Simulation summary

formula  symmetry  system  functional  WF [eV]
InPdRhY  F-43m, cubic  (110) facet, 9.4 Å thick film  HISS  3.7
ordered Sb₂Se₁.₅Te₁.₅  Immm, orthorhombic  (010) facet, 9.1 Å thick film  HSEsol  4.4
Nb2In5  P4/mbm  (100) surface, 5.0 Å film  rev-vdW-DF2  4.5
NbPt  -  (100) film, around 9 Å in thickness  PBEsol+SOC  4.8